| compound | case | theory | shortest bond from adsorbate O to surface Ti [Å] |
|---|---|---|---|
| SiMe3(OH) adsorbed on bare TiN(100) | coverage 0.86 per nm², intact | rev-vdW-DF2 | 2.24 |